Computed values

formula  symmetry  theory  result
monoclinic Li3EuBi2S6  C2/m  DFT-PBEsol  ρ 5.249 g/cm3; mean nearest-neighbor separation 2.669 Å; cell parameter a 6.818 Å; lattice constant b 11.83 Å; c lattice constant 6.545 Å; ∠(a, c) of the conventional cell 110.2 degrees
In3SbSeS  Cmcm  DFT (r2SCAN)  ρ 6.292 g/cm3; mean nearest-neighbor separation 2.761 Å; cell parameter a 5.928 Å; lattice constant b 17.32 Å; c lattice constant 5.935 Å; average distance from Se to its 6 nearest neighbors 2.964 Å
Ag8TeF6  R-3  DFT (r2SCAN)  ρ 7.679 g/cm3; mean nearest-neighbor separation 2.298 Å; cell parameter a 8.526 Å; c lattice constant 11.38 Å; average Te-site bond length (6 nearest neighbors) 2.825 Å
orthorhombic CsRbLi2Br3Cl  Amm2  hybrid DFT (HSE06)  ρ 3.240 g/cm3; mean nearest-neighbor separation 2.751 Å; cell parameter a 7.807 Å; lattice constant b 4.314 Å; c lattice constant 15.44 Å; average distance from Br to its 2 nearest neighbors 2.541 Å
Ta4Ru3  P6/mmm  DFT (r2SCAN)  ρ 14.96 g/cm3; mean nearest-neighbor separation 2.639 Å; cell parameter a 5.146 Å; c lattice constant 4.971 Å; average Ru-site bond length (12 nearest neighbors) 2.775 Å
cubic MgRuIrGa  F-43m  DFT (r2SCAN)  ρ 11.45 g/cm3; mean nearest-neighbor separation 2.632 Å; cell parameter a 6.079 Å; average Ga-site bond length (8 nearest neighbors) 2.632 Å
cubic Cs2LiBiCl6  Fm-3m  DFT (r2SCAN)  ρ 3.884 g/cm3; mean nearest-neighbor separation 2.831 Å; cell parameter a 10.59 Å; average Bi-site bond length (6 nearest neighbors) 2.708 Å
tetragonal TiRhIr2Al8  P4/mmm  DFT (r2SCAN)  ρ 5.891 g/cm3; mean nearest-neighbor separation 2.564 Å; cell parameter a 6.200 Å; c lattice constant 5.507 Å; average Ir-site bond length (10 nearest neighbors) 2.592 Å